First-principles data

With HSE, we obtain for a (10-10)-oriented surface of La3Pt2CuIn3 intermetallic (P-62m, No. 189) (6.7 Å slab) (remark: doubtful) a density of electronic states g(E) within roughly 0.2 eV on either side of the Fermi level of 0.475 states/eV per atom.
Calculations on the (100) surface of Al2SSe2 (Imm2) (11.4 Å film) with HSE yield a surface formation energy of 0.44 J/m².
With GGA-PBEsol, we obtain for a (010)-oriented surface of Au2 Bi2 Ge1 (P-1, No. 2) (18.0 Å slab) an E_vac − E_F of 4.12 eV.
With rev-vdW-DF2, we obtain for a ruthenium-on-aluminum substitution (Ru_Al) (site 1 of 3) in ZrGa2-type TiAl2 (1 in every 24 substituted) a density of electronic states g(E) within roughly 0.4 eV on either side of the Fermi level of 0.553 states/eV per atom.